First-principles data

Formula	Case	Method	Remark	Segregation energy from substitutional solution in the RuAl bulk (negative when the solute is bound) [eV]
Ni_Al at the RuAl(110)/α-quartz SiO<sub>2</sub>(0001) coincidence interface with O-terminated SiO<sub>2</sub>	substituting for Al 0.5 Å from the interface plane, one solute atom per 1.26 nm², matched at 10:6 surface cells, rotated by 0°, SiO2 strained by 1.1% and -1%	r²SCAN	not checked against measurements; an idealized interface, with no sites tried inside the SiO2; the partner has distorted; the host has moments that may be an artifact; the interface was relaxed in a higher electronic state	0.07